DFT results

Mg5S4Te (I4/m); r2SCAN; cell volume per atom 19 Å3/atom
Ga2InScO6 (Imm2); r²SCAN+D3(BJ) (remark: doubtful: it includes the strain energy of another functional's geometry); formation energy per atom -2.5 eV/atom
Cu3K2Se4O12 (P-1), phosphorus replacing oxygen (PO) (site 5 of 6), 1 out of 24; HSE06 (remark: doubtful); calculated widest DOS gap near the Fermi level EF 1.908 eV
Rh2Ti(010) slab (Pnma), 8.2 Å thick film; LDA; calculated band gap Eg 0.0 eV
Au6Pd2Hf (C2/m); HSE06; calculated band gap Eg 0.0 eV
Co3ZrB2 (P6/mmm); WC; DOS within ~0.4 eV of EF 0.547 states/eV per atom
MnOF2(010) slab (P21/c), 9.8 Å thick film; HSE06 (remark: doubtful: it includes the strain energy of another functional's geometry); surface energy 0.3 J/m^2
Mo2WHfSi8 (Cmmm), neutral silicon monovacancy (VSi) (next to 4 Mo, 5 Si and 1 W), 24-atom simulation cell, with respect to the elemental phases; SevenNet-0 (machine-learned potential); defect formation energy 0.9 eV
ordered Hf0.75Zr0.25STe (Pm); r²SCAN+D3(BJ); average interlayer distance d 6.501 Å
ordered CdSe0.75Te0.25 (R3m); r2SCAN; calculated band gap Eg 0.5 eV
AlPt4Sr2Ge3 (P-4m2), neutral platinum monovacancy (VPt) (site 1 of 3), 30 atoms/cell; r2SCAN; average displacement of first-nearest-neighbor atoms away from the defect site -0.032 Å; greatest distance moved by any host atom 0.136 Å
Hf2MnIr (Fm-3m); MS-B86bl (remark: doubtful); DOS within ~0.4 eV of EF 0.278 states/eV per atom